Computed values

fcc Cu symmetric tilt Σ5 (210)/[001] GB with Mn solute, substituting on the most compressed Cu site, one solute atom per 0.86 nm² by DFT-r2SCAN (remark: this method missed its lab check) => segregation energy relative to a substitutional site in bulk Cu (negative = favorable segregation) 0.03 eV
adsorbed SiH3 on NiSi(111) (mixed Ni/Si termination, CH3 precoverage 5.2 nm⁻²), 1.16 nm² cell by optB88-vdW//rev-vdW-DF2 (remark: the same calculation in rev-vdW-DF2 missed its lab check on clean surfaces) => E_form using SiH4 gas and H2 gas as references -0.30 eV, adsorption energy relative to that on the clean surface (positive = destabilized) 0.59 eV